Simulation summary

B1 NaF by HSE06@PBE → calculated energy band gap 8.44 eV; vs measured: band gap 11.5 eV
zinc-blende ZnS, at 7.5 GPa by HSE06@PBE → calculated energy band gap 3.84 eV; vs measured: ZnS (zinc blende, F-43m) at ambient pressure: band gap 3.68 eV (direct, bulk)